Calculated properties

adsorbed C2H5 on the aluminum-terminated (001) surface of θ-phase CuAl2 precovered by 10.9 oxygen atoms per square nanometer, cell cross-section 1.46 nm^2; RPBE//rev-vdW-DF2 (remark: the same calculation in rev-vdW-DF2 missed its lab check on clean surfaces; the surface itself rearranges; an adsorbed state may be short-lived; the layer has a lower arrangement that the search missed; may include a further rebuilding of the surface); reaction energy of formation from gaseous CH4 and gaseous H2 1.17 eV; ΔE_ads relative to the clean surface (positive = weaker adsorption) -0.19 eV
low-density amorphous structure of InGaZnO4 at 5.53 grams per cubic centimetre, In atom (bonded to 5 O; 2.87 Å from the defect) at an O vacancy holding one H (charge -1; as H on metal; the missing O was bonded to 2 In and 1 Ga; nearest metals In at 1.4 Å, In at 2.1 Å, Ga at 2.7 Å, Ga at 3.2 Å and Zn at 3.2 Å); r²SCAN (remark: such values missed their lab check, which had only other elements; a learned potential made the glass; it may ionize in a larger cell; metals trap two of the electrons, and in HSE06 such forms are almost never as stable as charge +1); nuclear quadrupole interaction constant C_Q(¹¹⁵In) -86 MHz; electric field gradient asymmetry parameter 0.76
wurtzite ZnO doped with 8.33% Sr on the cation sites, stress-free, Zn44Sr4O48 SQS supercell, one configuration; r²SCAN (remark: not checked against measurements); lattice parameter a 3.297 Å; c-axis lattice constant 5.259 Å
BF3 on clean Si(100)-p(2×2) with buckled dimers, coverage 0.85 per nm², reacted: split into BF2 (on Si) and F (on Si), 1 B-F bond opened; ωB97M-V//r²SCAN+rVV10 (remark: the same calculation in r2SCAN+rVV10 missed its lab check; other products may be lower); energy of reactive adsorption from the gas phase, negative for exothermic adsorption -1.73 eV
lone aluminum adatom on suspended monolayer graphene with a single C vacancy whose 3 bordering atoms are all nitrogen substitutionals; r²SCAN+rVV10 (remark: this method missed its lab check); depth of the deepest binding site below the free-atom energy (positive if bound) 5.87 eV; ΔE_TS for atom permeation, referenced to the gas-phase atom -4.00 eV; energy relative to bulk Al at its deepest site -2.14 eV; ΔE_TS for passing through the sheet (ref. bulk Al) -0.27 eV; energy at the global minimum site vs. adatom on the pristine sheet -4.80 eV; ΔE_TS for passing through the sheet (ref. adatom on pristine sheet) -2.93 eV
gas-phase dissociative ionization e⁻ + MnMe(CO)3 → Mn(CO)3 + CH3⁺ + 2 e⁻; ωB97M-V//ωB97X-D3(BJ) (remark: not checked against measurements; a ground state's spin is unsure); thermochemical threshold E_th(0 K) 11.86 eV
CF3 adsorbate on Co(0001); r²SCAN+rVV10//rev-vdW-DF2 (remark: the same calculation in rev-vdW-DF2 missed its lab check); formation energy relative to HF(g), CH4(g) and H2(g) 2.52 eV
interstitial Cl in amorphous In-Zn oxide (In:Zn = 1:2), Fermi level at the conduction band minimum, against ½Cl2; HISS (remark: a learned potential made the glass; not checked against measurements); formation energy spread (1σ) over sites at charge -1 0.28 eV
elementary step Ta(HBr)(NH2)(ad) → Ta(NH2)(ad) + HBr(ad) on ε-TaN(10-11) terminated by N atoms; harmonic transition-state theory on r²SCAN+rVV10//rev-vdW-DF2 (remark: the same calculation in rev-vdW-DF2 missed its lab check on barriers); log10 of the forward rate constant in s⁻¹ at 200 °C 7.6; log10 of the forward rate constant in s⁻¹ at 300 °C 8.6; log10 of the forward rate constant in s⁻¹ at 400 °C 9.3; common logarithm of the rate constant of the back reaction in s⁻¹ per site, at 300 °C and unit coverages 7.3
intermediate in the aqueous cleavage of the Ga-Sb bond of GaCl2(H2O)-SbH2 (a cluster model of GaSb) by acid hydrolysis with H3O⁺, 3 further explicit waters, etchant at 1 mol/L, hydrolysis; at this point: with the bond whole and no new group other than water on the metal; ωB97M-V/SMD//B3LYP-D4; Wiberg bond order (WBO) of the gallium–antimony bond to the leaving group 0.80; intrinsic atomic orbital partial charge on the central gallium atom 0.80 e; q_IAO(leaving Sb) 0.75 e
bare monoclinic HfO2(-111), one impact of a neutral 5 eV F atom, incident along the normal, aimed at a point 0.1 Å from the highest Hf atom, on a line that passes 1.69 Å from O at the top and 0.10 Å from Hf 0.9 Å below the top, slab at 0 K; r²SCAN molecular dynamics (remark: the total energy wasn't well conserved; one trajectory, not a mean); total kinetic energy of the atoms remaining at the end of the 142 fs trajectory 1.63 eV; potential energy change at the end of the simulation (142 fs) 1.89 eV; final energy loss to the surrounding solid through damping after 142 fs 0.12 eV
gas-phase dissociative ionization e⁻ + ZnEt2(OMe2) → ZnEt2⁺ + Me2O + 2 e⁻; ωB97M-V//ωB97X-D3(BJ) (remark: not checked against measurements); thermochemical threshold E_th(0 K) 8.49 eV
clean Ru(0001) surface, surface Ru atom (bonded to 9 Ru, and to C of the adsorbate; 0.1 Å above the adsorbate-free surface's top heavy atom) beside the adsorbed product of the step Cu(acac)2 → Cu(acac)* + acac*, adsorbate coverage of 0.99 per nm²; r²SCAN+rVV10 (remark: the product may have lower forms); length of the shortest ruthenium–ruthenium bond 2.61 Å; longest Ru–Ru bond length 2.74 Å; d(Ru–C_ads) 2.28 Å
β-Si3N4(0001) with 6.0 OH and 6.0 NH per nm², reaction O-[C3H9Si]* + HfCl4 → O-HfCl3* + [C3H9Si]Cl at a full inhibitor layer of (dimethylamino)trimethylsilane (bound by SiMe3(NMe2) + H* → SiC3H9* + C2H7N; 2.0 per nm²), 1.50 nm² cell, gas at 10 Pa; transition-state theory on HSE06-D3(BJ)//r²SCAN+rVV10 (remark: not checked against measurements; the slab has a lower form; with estimated vibrations); log10(net TOF / s⁻¹) at 150 °C, without competing reactions -17.5; log10(net TOF / s⁻¹) at 250 °C, without competing reactions -14.4; log10(net TOF / s⁻¹) at 350 °C, without competing reactions -12.2
amorphous SiO2 with 4.1×10¹⁴ OH/cm², reaction O-[C5H13O2Si]* + Hf(OtBu)4 → O-Hf(OtBu)3* + [C5H13O2Si]OtBu (Hf(OtBu)4 = tetrakis(tert-butoxo)hafnium) at a full inhibitor layer of trimethoxy(propyl)silane (bound by Si(nPr)(OMe)3 + H* → SiC5H13O2* + CH4O; 2.8 per nm²), 10 Pa gas pressure, 1.45 nm² cell; transition-state theory on ωB97M-V//r²SCAN+rVV10 (remark: not checked against measurements; from a constrained structure, not a true saddle; one patch of a glass that a learned potential made; the final products' energy is unknown; the slab has a lower form; with estimated vibrations); log10(net TOF / s⁻¹) at 150 °C, without competing reactions -54.3; log10(net TOF / s⁻¹) at 250 °C, without competing reactions -45.6; log10(net TOF / s⁻¹) at 350 °C, without competing reactions -39.6
substitutional chlorine impurity (Cl_O) in an amorphous oxide of In and Zn in the atomic ratio 2:1, n-type limit (E_F at the CBM), ½Cl2 and ½O2 reservoirs, O site with pre-defect bonds In–O 2.11, 2.14, 2.16 Å and Zn–O 2.39 Å; DD-PBE0 (remark: a learned potential made the glass; not checked against measurements; one site in one model; includes a lasting rearrangement of the glass); E_f (q = -1) 2.32 eV
Al(CH3CH(CH2)CH3)Cl2 adsorbed on Al-terminated Al3Ta(110); detailed balance with unit sticking on rev-vdW-DF2 (remark: this method missed its lab check on binding energies); base-10 logarithm of the desorption rate constant in s⁻¹ at 200 °C -4.2; base-10 logarithm of the desorption rate constant in s⁻¹ at 300 °C -0.3; base-10 logarithm of the desorption rate constant in s⁻¹ at 400 °C 2.4
HfO2 on InGaZnO4 (both amorphous), O vacancy with added 2 F (charge 0; 0.8 Å into the amorphous HfO2 from the interface; nearest its centre are O at 0.8 Å, Hf at 1.8 Å and F at 1.8 Å) in a stack; PBEsol on HSE06 geometries (remark: atoms' shifts narrowly missed their lab check; one small model of the interface; includes a wider rearrangement of the stack; atoms move off their sites); defect-induced initial-state O 1s CLS of a single atom at 3.0 Å from the centre of the defect 0.02 eV; defect-induced initial-state Hf 4f CLS of a single atom at 3.1 Å from the centre of the defect 0.27 eV; defect-induced initial-state O 1s CLS of a single atom at 3.5 Å from the centre of the defect -0.17 eV; defect-induced initial-state O 1s CLS of a single atom at 3.7 Å from the centre of the defect 0.00 eV; defect-induced chemical shift of the oxygen 1s binding energy (initial state, one atom, lower-valued of 2 environments at 3.9 Å from the defect centre) 0.00 eV; change in O 1s binding energy on introducing the defect (initial-state model, single atom, higher in value of 2 kinds of site 3.9 Å from the defect centre) 0.25 eV
Ir(111)-(2×2)-O (θ = 1/4, fcc sites), O atom (bonded to C; O-C 1.17 Å) of intact adsorbed CoCp(CO)2, adsorbate coverage of 0.98 per nm²; r²SCAN+rVV10 (remark: partly dissociated, with a bond stretched by over 18%; at best metastable, as a reacted form is lower; a bond of the surface opens); vertical position with respect to the top non-H surface atom prior to adsorption 1.7 Å
clean Pt(111) surface, reaction Hf(NMe2)4 → C8H23HfN4* + H* (by C-H scission; Hf(NMe2)4 = tetrakis(dimethylamido)hafnium) at a full inhibitor layer of 3-hexyne (bound by hexyne → C6H9* + ½ H2; 3.0 per nm²), less one molecule per cell,, simulation cell cross-section 1.67 nm²; optB88-vdW//r²SCAN+rVV10 (remark: not checked against measurements); E_TS − E(separated reactants) -0.64 eV; activation energy from the adsorbed state 0.60 eV; change in transition-state energy on inhibition, inhibited minus uninhibited, most favourable site on each surface 2.27 eV; reaction energy from the separated reactants to the adsorbed products -1.06 eV
CH3 overlayer on tetragonal MoSi2(110) (mixed Mo/Si termination), cell cross-section 1.25 nm^2; rev-vdW-DF2 (remark: not checked against measurements; lies above a mixture of thinner and denser layers in rev-vdW-DF2); coverage-averaged adsorption energy at 3.2/nm², per adsorbate, negative when stable -2.01 eV
clean GaAs(001)-β2(2×4), reaction GaCl3(g) → GaCl2* + Cl* (dissociative adsorption) at the two atoms of one dimer (bare As and bare As), the dimer is a top one, 2.55 nm² cell; transition-state theory on r²SCAN+rVV10 (remark: this method missed its lab check on barriers); log₁₀ of the rate of crossing the barrier from the gas, per free site, in s⁻¹, at p = 1 Torr and T = 550 °C -4.4; log₁₀ of the rate of crossing the barrier from the gas, per free site, in s⁻¹, at p = 1 Torr and T = 700 °C -3.3; log10 of the rate constant in s⁻¹ from the adsorbed state at 400 °C -6.2; log10 of the rate constant in s⁻¹ from the adsorbed state at 550 °C -2.5; log10 of the rate constant in s⁻¹ from the adsorbed state at 700 °C 0.0
threefold-coordinated Ge atom with one dangling bond and three Ge neighbours, near the interface between GeO2 and Ge(001), 1.5 Å into the Ge from interface 2, total charge +1, reaction: Ge-H → bare Ge + H in a nearby bond; HISS (remark: one path at one site in one model; a carrier stays in the bands, so the reacting atoms have another charge; not checked against measurements); activation barrier in the forward direction 2.31 eV; activation energy of the reverse reaction 0.72 eV; reaction energy ΔE_r (E_FS − E_IS) 1.59 eV
gas-phase formation of SiHCl2CH3 and AlH(CH3)2 from SiH2Cl2 and Al(CH3)3 via ligand exchange; transition-state theory with Eckart tunneling on CCSD(T)//ωB97X-D3(BJ) (remark: not checked against measurements); common logarithm of the high-pressure limiting rate coefficient in cm³ molecule⁻¹ s⁻¹ at 100 °C -25.5; common logarithm of the high-pressure limiting rate coefficient in cm³ molecule⁻¹ s⁻¹ at 200 °C -23.3; common logarithm of the high-pressure limiting rate coefficient in cm³ molecule⁻¹ s⁻¹ at 300 °C -21.9; common logarithm of the high-pressure limiting rate coefficient in cm³ molecule⁻¹ s⁻¹ at 400 °C -20.8